With DD-RSH-CAM, we obtain for Pd on Hf's site in HfO2 (space group Pca21) (remark: less sure for a partly filled d or f shell) an ε(+/0) − E<sub>v</sub> of 1.68 eV, an E<sub>c</sub> − ε(+/0) of 5.43 eV, an ε(0/−) − E<sub>v</sub> of 2.38 eV, an E<sub>c</sub> − ε(0/−) of 4.72 eV, an ε(−/2−) − E<sub>v</sub> of 3.06 eV and an E<sub>c</sub> − ε(−/2−) of 4.05 eV.
Calculations on a carbon substitutional on oxygen in beta-Ga<sub>2</sub>O<sub>3</sub> (space group C2/m) (on the O site with 3 Ga neighbours at a mean 1.91 Å, net spin 0 μB at charge +4 and 1 μB at charge +3, in a metastable form at charge +4) with HSE06 (remark: it has rearranged away from the named sites; one charge is never the lowest (negative U); an unsure charge correction) yield an ε(4+/3+) − E<sub>v</sub> of 2.25 eV and an E<sub>c</sub> − ε(4+/3+) of 1.96 eV.
With DD-RSH-CAM, we obtain for the platinum interstitial in anatase (TiO<sub>2</sub>) (remark: a lower state may be missing; spin-orbit coupling matters here, and is left out; less sure for a partly filled d or f shell; an unsure finite-size correction; the carriers may be the host's own; a charge may not be stable; this method missed its lab check) an ε(5+/4+) − E<sub>v</sub> of 0.65 eV and an E<sub>c</sub> − ε(5+/4+) of 4.01 eV.
Calculations on the tungsten interstitial in CdI2-type HfS<sub>2</sub> with r²SCAN+rVV10 with HSE06 band edges (remark: a lower state may be missing; spin-orbit coupling matters here, and is left out; less sure for a partly filled d or f shell) yield an ε(3+/2+) − E<sub>v</sub> of 0.81 eV and an E<sub>c</sub> − ε(3+/2+) of 1.05 eV.
Calculations on a zinc substitutional on copper in Cu<sub>2</sub>O (space group Pn-3m) (in its lowest form at each charge) with HSEsol (remark: not checked against measurements) yield an ε(0/−) − E<sub>v</sub> of 2.01 eV, a pressure coefficient of the energy separation from the VBM up to the (0/-1) level of -1 meV/GPa and a pressure coefficient of the energy separation from the (0/-1) level up to the CBM of 24 meV/GPa.
Calculations on a potassium substitutional on tungsten in 2H-WSe<sub>2</sub> with HSE06 (remark: not converged with the cell's size) yield an ε(0/−) − E<sub>v</sub> of 0.48 eV and an E<sub>c</sub> − ε(0/−) of 1.03 eV.
Calculations on Y on W's site in WO3 (space group P21/c) with DD-RSH-CAM yield an ε(−/3−) − E<sub>v</sub> of 2.19 eV and an E<sub>c</sub> − ε(−/3−) of 1.68 eV.
Calculations on a mercury substitutional on aluminum in corundum (Al<sub>2</sub>O<sub>3</sub>) (in its lowest form at each charge) with HSE06 (remark: not checked against measurements) yield an ε(0/−) − E<sub>v</sub> of 1.87 eV, a pressure coefficient of the energy separation from the VBM up to the (0/-1) level of 10 meV/GPa and a pressure coefficient of the energy separation from the (0/-1) level up to the CBM of 42 meV/GPa.